Simulation summary

Calculations on an O atom (bonded to 3 In; 3.34 Å from the defect) at interstitial H (charge -1; as H on metal; nearest metals Ga at 1.6 Å, Zn at 1.7 Å, In at 3.3 Å, Ga at 3.4 Å and In at 3.4 Å) in amorphous InGaZnO4 of low density (5.24 g/cm³) with DFT (r2SCAN) (remark: such values missed their lab check; a learned potential made the glass; usually not the lowest form at this charge) yield a nuclear quadrupole coupling constant C_Q of ¹⁷O of 5.00 MHz and an EFG tensor asymmetry of 0.23. With r²SCAN + Boltzmann transport with electron-phonon scattering, we obtain for orthorhombic NiNbB (Cmcm) (axis convention c < a < b) (remark: this method missed its lab check) a ρph along the a axis at 295 K of 19.3 micro-ohm cm, an electron-phonon resistivity at 295 K along [010] of 65.6 micro-ohm cm, an electrical resistivity due to phonon scattering at 295 K, current along c of 23.5 micro-ohm cm, a 295 K lattice-scattering resistivity ρph (harmonic mean over the three principal axes) of 27.4 micro-ohm cm and a λ_mfp at 295 K, from ρλ/ρe-ph of 5.62 nm. With PBEsol on r²SCAN geometries, we obtain for the GSF configuration at 50% of the 1/6[11-2] slip vector on (111) in a chemically disordered fcc Au₀.₉₁₇Sn₀.₀₈₃ alloy (neglecting segregation) (remark: not checked against measurements) a GSF energy of 56.2 mJ/m². Calculations on the gas-phase dissociative ionization e⁻ + PCl2(NCO) → PCl(NCO)⁺ + Cl + 2 e⁻ with B2GP-PLYP-D3(BJ)//ωB97X-D3(BJ) (remark: not checked against measurements) yield a thermochemical reaction threshold ΔE(0 K) of 11.38 eV.